When AlMe2(OiPr) adsorbed on Si0.5Ge0.5(100)-(2×1), with one H on each dimer atom (0.82 intact molecules per nm²) is calculated with rev-vdW-DF2//r²SCAN+rVV10 (remark: not checked against measurements; one random arrangement of the alloy; counts from the monomer, though the vapour can be largely dimers; at best metastable, as a reacted form is lower in r2SCAN+rVV10), the E_slab+ads − E_slab − E_ads,free is -0.55 eV.
We ran RPBE//rev-vdW-DF2 on surface-bound CH2NC on silicon-terminated Mo5Si3(110) (remark: the same calculation in rev-vdW-DF2 missed its lab check) and found that its formation energy relative to CH4(g), NH3(g) and H2(g) is 3.67 eV.
We ran BEEF-vdW on rescaled rev-vdW-DF2 geometries on the Ru_Ti point defect 4.2 Å beneath the Al-terminated (110) surface of γ-TiAl (orientation given in four-atom-cell notation) (remark: the same calculation in rev-vdW-DF2 missed its lab check on pure metals) and found that its formation energy of substitutional Ru on the Ti site (referenced to the elemental solids) is -0.04 eV.
When an O atom (neighbours Ga at 1.80 Å (which has 4 O), Ga at 1.89 Å (4 O), Ga at 2.22 Å (4 O); 2.21 Å from the defect) at an O vacancy (charge +1; the missing O was bonded to 3 Ga; nearest metals Ga at 1.5 Å, Ga at 1.8 Å, Ga at 2.3 Å, Ga at 3.2 Å and Ga at 3.3 Å) in non-crystalline Ga2O3 is calculated with HSE06 on r²SCAN geometries (remark: a learned potential made the glass; this form is never the stable one in HSE06), the s-orbital spin population in the atom's PAW sphere is 0.006 electrons and the p contribution to the atom's net spin in its projector augmented-wave (PAW) sphere is 0.054 electrons.
We ran HSE06 ΔSCF on r²SCAN geometries on an In atom (with a share of the trapped electrons; neighbours O at 2.19, 2.21, 2.35 and 2.39 Å; nearest metal Ga at 2.83 Å; 3.14 Å from the defect) at interstitial H (charge -1; as a hydroxyl; nearest metals Ga at 2.5 Å, Ga at 2.6 Å, Ga at 2.6 Å, In at 2.9 Å and In at 2.9 Å) in amorphous In-Ga-Zn oxide (In:Ga:Zn = 2:3:1) (remark: not checked against measurements; a learned potential made the glass; it may ionize in a larger cell; metals trap two of the electrons, and in HSE06 such forms are almost never as stable as charge +1; without the cell's charged background, about 0.2 eV higher per unit of positive charge) and found that its In 3d core-level binding energy shift relative to the In average in the defect-free film is -0.71 eV.
We ran r²SCAN on an O atom (bonded to 2 Ga and 2 Zn at 1.89 to 2.30 Å) in amorphous InGaZnO4 (cooled at 3 K/ps) (defect-free, quenched sample 5) (remark: such values missed their lab check; a learned potential made the glass) and found that its ¹⁷O C_Q is 3.42 MHz and its electric field gradient asymmetry parameter is 0.30.
When the gas-phase reaction GeH3(NEt2) → GeH3 + NEt2 is calculated with CCSD(T)//PBE0-D3(BJ) (remark: not checked against measurements), the BDE_298 is 296.3 kJ/mol.
When an O vacancy near the interface of Al2O3 on Ge(001) (3.4 Å into the amorphous Al2O3 from interface 2, the lower (001) face of Ge against Al2O3, at a site bonded to 3 Al) is calculated with r²SCAN (remark: one site in one model; one charge is only metastable; a nearby site is lower; a lower state of another sort isn't counted; includes a wider rearrangement of the stack; not converged with the cell's size; a lower structure may be missing; the same calculation in HSE06 missed its lab check), the ε(+2/+1) − E_VBM, Ge is 0.84 eV and the ε(+2/0) − E_VBM, Ge is 0.75 eV.
When neodymium-doped HfO2 in the polar Pca2_1 phase, Nd on 12.5% of cation sites with compensating V_O on 3.12% of O sites (zero stress, one Hf28Nd4O62 special quasirandom structure (SQS)) is calculated with LDA (remark: not checked against measurements; the polar phase is strongly distorted), the mean high-frequency relative permittivity is 5.07.
We ran r²SCAN on the WC(10-15) twin GB (WC prototype) (remark: not checked against measurements) and found that its bulk work of separation W_sep for the same planes as the GB is 10.15 J/m².
When the reaction Al(CH3)ClF* → AlClF* + CH3* on Al/Rh-terminated RhAl(110) is calculated with rev-vdW-DF2 (remark: this method puts whole depositions too far uphill), the ΔE_rxn (species adsorbed separately) is 0.08 eV.
When a C atom (in C8H21HfN2O2; bonded to 3 H and C; one of 2 alike) of the adsorbed product of the step O-Hf(NEtMe)3* + glycol → O-Hf(NEtMe)2(OCH2CH2OH)* + HNEtMe (earlier: Hf(NEtMe)4 binds at O-H and loses NEtMe as HNEtMe) on α-cristobalite SiO2(101) with 4.9 single silanols per nm² (coverage 0.61 per nm²) is calculated with PBEsol ΔSCF on r²SCAN+rVV10 geometries (remark: not checked against measurements; the product may have lower forms), the C 1s binding energy shift relative to C bonded to 3 H and one C in gas-phase Hf(NEtMe)4 is -0.21 eV.
We ran optB88-vdW//rev-vdW-DF2 on SiI3OC(CH3)(CHC(CH3)(O))* → SiI2OC(CH3)(CHC(CH3)(O))* + I* on Ni/Si-terminated NiSi(111) (remark: not checked against measurements; a lower, chelated state may have been missed) and found that its ΔE_rxn (species adsorbed separately) is -1.61 eV.
We ran ωB97M-V//r²SCAN+rVV10 on the reaction [C8H17S]* + Mo(CO)6 → [C8H17S]Mo(CO)5* + CO at a full inhibitor layer of 1-octanethiol (bound by OctSH + OH* → C8H17S* + H2O; 4.5 per nm²) on OH-terminated amorphous Al2O3 (7.2 OH nm⁻²) (1.11 nm² of surface per supercell) (remark: not checked against measurements; one patch of a glass that a learned potential made; the separated products may be too high; the slab has a lower form) and found that its overall reaction energy, separated reactants to separated products is 1.51 eV.
When an O atom (bonded to 2 In, 1 Ga and 1 Zn at 1.82 to 2.44 Å) in amorphous In-Ga-Zn oxide (In:Ga:Zn = 2:1:1) (defect-free, quenched sample 2) is calculated with HSE06 on r²SCAN geometries (remark: such values missed their lab check; a learned potential made the glass), the ¹⁷O C_Q is 5.02 MHz.
We ran rev-vdW-DF2//r²SCAN+rVV10 on MoO2Cl2 adsorbed on a free monolayer of WS2 (coverage 0.72 per nm², intact) (remark: not checked against measurements) and found that its E_slab+ads − E_slab − E_ads,free is -0.38 eV.
We ran GGA-PBEsol on w-AlN:B with B at 16.7% of cation sites, filling adjacent (0001) cation layers successively (unstressed, Al40B8N48 simulation cell, collective (uniform) polarization switching through a layered hexagonal intermediate structure) and found that its half the switched polarization along c is 144.2 μC/cm2.
When the reaction Cu(hfac)2* → Cu(CF3C(O)CC(CF3)O)(hfac)* + H* on Al-terminated θ-CuAl2(001) precovered with 2.7 CH3 per nm² (1.83 nm² cell, hfac: hexafluoroacetylacetonate) is calculated with r²SCAN+rVV10//rev-vdW-DF2 (remark: the same calculation in rev-vdW-DF2 missed its lab check on clean surfaces' barriers; the barrier may be too high, as the path starts above the reactants' lowest state; the surface itself rearranges), the saddle-point energy with respect to the gaseous reactant is -3.33 eV and the transition-state destabilisation relative to the clean surface, both energies referenced to the gas (positive = less stable) is 0.58 eV.
We ran ωB97M-V//ωB97X-D3(BJ) on gas-phase negative ion formation via e⁻ + H2CN → HCN + H⁻ (parent molecule: methaniminyl radical) (remark: not checked against measurements) and found that its 0 K thermochemical threshold energy is 0.38 eV.
When the vapor-phase elimination of atomic F from C2HF5 to give CF3CHF (parent molecule: pentafluoroethane) is calculated with PBE0-D3(BJ)//ωB97X-D3(BJ) (remark: not checked against measurements), the bond cleavage energy at 0 K is 4.88 eV.
When the product-side complex on the gas-phase silylation pathway from Al(CH3)2Cl + Si2H6 to Al(SiH3)(CH3)Cl + SiH3CH3 (S = 0) is calculated with PW6B95-D3(BJ)//ωB97X-D3(BJ) (remark: not checked against measurements), the enthalpy relative to the separated reactants at 298 K is -28.3 kJ/mol.
We ran LAK + Boltzmann transport with a constant mean free path on L12 lanthanum tristannide (space group Pm-3m, cubic) (structure optimized with r2SCAN) (remark: the same calculation in r2SCAN missed its lab check) and found that its ordinary Hall coefficient R0 in the weak-field limit at 295 K (negative for electron-like carriers) is -0.824 ×10⁻¹⁰ m³/C.
We ran B2GP-PLYP-D3(BJ)//ωB97X-D3(BJ) on gas-phase negative ion formation via e⁻ + BCl2 → BCl + Cl⁻ (remark: not checked against measurements) and found that its 0 K thermochemical threshold energy is 0.01 eV.
When a shorted capacitor of wurtzite Ga0.67Sc0.33N (0001) between Mo-ended MoN(0001) electrodes (8 cation planes thick, ordered alloy with zigzag chains of the rarer cation, NiAs-type MoN strained to fit the film, single domain, planes counted from the interface that the polarization points away from) is calculated with r²SCAN+rVV10 (remark: not checked against measurements; an interface reacted), the mean net Bader charge on the cations of cation layer 1 is 1.04 e, the mean net Bader charge on the cations of cation layer 2 is 1.66 e, the mean net Bader charge on the cations of cation layer 3 is 1.70 e, the mean net Bader charge on the cations of cation layer 4 is 1.70 e, the mean net Bader charge on the cations of cation layer 5 is 1.70 e and the mean net Bader charge on the cations of cation layer 6 is 1.70 e.